Compound & Case & Theory & Remark & (0/-1) charge-transition level measured from the valence-band top of bixbyite In2O3 [eV] \\
\hline
an O vacancy with added N near the interface of amorphous Al2O3 on bixbyite In2O3(001) & 1.9 Å into the amorphous Al2O3 from interface 1 & hybrid DFT (HSE06) & one site in one model; one charge is only metastable; the glass itself may hold the carrier; this method missed its lab check & 3.01 \\